| formula | symmetry | system | theory | result |
|---|---|---|---|---|
| W3Ba4S7 | Fm-3m | (100) slab | r2SCAN | surface energy 0.31 J/m² |
| Sn4Cu4Zr3 | I-42m | - | r2SCAN | density 7.16 g/cm³; energy above competing phases 39 meV/atom; cohesive energy 4.47 eV/atom; states at Fermi level 0.03 per eV per atom |
| InAcN2 | Pna2_1 | - | HSE06 | energy of formation -0.51 eV per atom |
| Mo6BiTe6I | R-3 | - | rev-vdW-DF2 | calculated band gap 0.00 eV |
| CdMgRb2F6 | P4/mmm | - | DD-r2SCANH with spin-orbit coupling | calculated band gap 10.06 eV |
| Ni2SrGe2 | I4/mmm | (001) slab, no spin | PBEsol | surface energy 1.11 J/m² |
| Al3FeZr2 | R-3m | - | r2SCAN | root-mean-square Fermi velocity 3.29 10⁵ m/s; plasma frequency along a 3.16 eV; plasma frequency along b 3.16 eV; plasma frequency along c 4.22 eV |
| IrNi2Re3 | Pmma | (031) slab, no spin | r2SCAN | work function 5.02 eV |
| ZnAu2O4 | C2/m | - | HSEsol | volume 12.0 Å³ per atom |
| IrRu3Pt2Mg2O16 | Imm2 | - | r2SCAN | largest atomic moment 1.32 μB; magnetisation 0.00 T |
| SnPbBaF6 | P4/nmm | - | r2SCAN+U | net moment 0.00 μB per atom |
| Sn2TlMg2As5 | P1 | - | r2SCAN+rVV10 | energy of formation -0.29 eV per atom |
| LiPdH | P4/mmm | - | r2SCAN+rVV10 | shear modulus 43 GPa; Young's modulus 112 GPa |
| AgCuMgSiS4 | Pc | (010) surface | the study of adsorption in HSE06 (starting from r2SCAN's structures) | adsorption energy of CO by HSE06 -0.44 eV |
| Zr2Cu2As3 | R-3m | (0001) surface | r2SCAN | surface energy 0.49 J/m² |
| Al2Ru2CoHf | P-3m1 | - | r2SCAN | density 9.77 g/cm³; energy above competing phases 42 meV/atom; cohesive energy 5.82 eV/atom; states at Fermi level 0.33 per eV per atom |